Computed values

PBE run on SmIr2B (P6222) (remark: 4f levels left out) finished: calculated band-gap energy = 0.00 eV
DD-r2SCANH with spin-orbit coupling run on strontium vanadium nitride (Sr2VN3) (No. 15) finished: calculated band-gap energy = 2.89 eV
an optimally tuned hybrid run on B1 CaO finished: calculated band-gap energy = 6.37 eV [experiment: band gap 7.0 eV (NaCl type, approximate value)]
HSE06 run on PmCl2F (No. 15) (remark: 4f levels left out) finished: calculated band-gap energy = 6.28 eV